Simulation summary

Calculations on Y3RhN [Cmcm] with DFT-r2SCAN yield a Vzz(Rh) of -1.77 ×10²¹ V/m², a Rh quadrupolar asymmetry parameter ηQ of 0.24, a Vzz(N) of 0.73 ×10²¹ V/m², a N quadrupolar asymmetry parameter ηQ of 0.23, a N quadrupolar coupling magnitude of 0.360 MHz and a highest NQR transition frequency for N of 0.290 MHz.
With DFT-r2SCAN, we obtain for orthorhombic YbNiIr [Imma, no. 74] a Vzz(Ir) of -23.0 ×10²¹ V/m² and an Ir quadrupolar asymmetry parameter ηQ of 0.24.